Computed values

DFT (PBEsol) gives the band of the O-H stretch of hydrogen-bonded OH bonded to Si (the lower in wavenumber of 2 such; one mode per cell) at the reacting site before the step O-H* + SiMe3(OEt) → O-SiMe2(OEt)* + CH4 on amorphous SiO₂ surface carrying 4.1 × 10¹⁴ OH/cm² (1.5 nm² supercell) (remark: not checked against measurements; one small patch, and a learned potential made the glass; rough, from few k-points) an IR intensity per cell summed over both in-plane directions of 2600 km/mol.